Calculated properties

HSE predicts that H_i near the SiO₂/Si₀.₇₅Ge₀.₂₅(110) interface, Si₀.₇₅Ge₀.₂₅ coherently strained to Si (0.2 Å into Si₀.₇₅Ge₀.₂₅ from interface 1, Si coordination 1 (charge +1) and 1 (charge -1)) (remark: one site in one model; a metastable level; its rebonding leaves an atom further out short of a bond; its depth differs with its charge; this method missed its lab check) has a trap energy ET − EV for the 0/-1 transition, with respect to the Si₀.₇₅Ge₀.₂₅ valence band of 0.31 eV, a trap depth below the Si₀.₇₅Ge₀.₂₅ conduction band edge, 0/-1 transition of 0.59 eV, a (0/-1) charge transition level above the VBM of amorphous SiO₂ of 4.12 eV and a (0/-1) charge transition level below the CBM of amorphous SiO₂ of 3.35 eV.